Calculated properties

With r2SCAN+D3(BJ), we obtain for ZrPt2Se6 (C2/m) (+2.4% biaxial strain in the (001) plane, other dimensions held) a theoretical direct band gap of 0.946 eV. With HSE06, we obtain for Ti2ScLiO6 (R3, rhombohedral) a theoretical direct band gap of 5.072 eV. Calculations on antifluorite Mg2C (-0.75% biaxial strain in the (001) plane) with TASK yield a theoretical direct band gap of 2.691 eV. With r2SCAN+D3(BJ)-ATM, we obtain for SnLi2F6 (P321, trigonal) (+1% biaxial strain in the (10-10) plane) a theoretical direct band gap of 6.459 eV. With HSE06, we obtain for B-type Sc2O3 (C2/m) a theoretical direct band gap of 5.565 eV. In the lab, Sc2O3 (Ia-3) shows a band gap of 5.7 eV. Calculations on CdCuAgSiTe4 (I-4, tetragonal) (-0.8% biaxial strain in the (001) plane) with HSE06 yield a theoretical direct band gap of 1.193 eV, a strain energy of 0.631 meV per atom and a direction-averaged in-plane stress σip (positive for tension) of -0.426 GPa. Calculations on HgCd4S4Te (Cm, monoclinic) (+1.6% biaxial strain in the (001) plane, other dimensions held) with PBEsol (remark: doubtful: the gap is so narrow that the bands may be crossed or inverted) yield a theoretical direct band gap of 0.088 eV. Calculations on tetragonal rutile SnO2 (+1.5% shear strain between [110] and [001]) with DD-r2SCANH yield a theoretical direct band gap of 3.854 eV. When unstrained SnO2 (P42/mnm) is measured, the band gap is 3.6 eV (bulk).